First-principles data

r²SCAN run on trigonal CdMgSSe in P3m1, -1.5% biaxial strain in the (0001) plane finished: softest optical mode frequency at q = 0 (negative if unstable) = 56.10 1/cm, lattice thermal conductivity at 300 K, averaged over x, y and z = 9.357 W/mK, κL (⊥ c, 300 K) = 10.37 W/mK, c-axis component of the lattice thermal conductivity tensor at 300 K = 7.327 W/mK, mean κ_lat of the monoisotopic crystal at T = 300 K = 9.697 W/mK